DFT results

Negative charge carriers (e⁻) in rhombohedral SbSiSe3 [R-3, No. 148] was studied in r2SCAN+SOC (remark: The undoped crystal's own electrons and holes change the coefficient by 10 μV/K or more up to 10¹⁸ per cm³ at 900 K, and the second set's often at heavier doping and lower temperature too. Those values hang on the gap, and on giving electrons and holes the same relaxation time. r2SCAN usually makes a gap too narrow. HSE06 gives these bands a gap of 0.89 eV), where its maximum PF/τ at 300 K equals 16 ×10¹⁰ W/(m K² s), its maximum PF/τ at 600 K equals 34 ×10¹⁰ W/(m K² s) and its maximum PF/τ at 900 K equals 43 ×10¹⁰ W/(m K² s).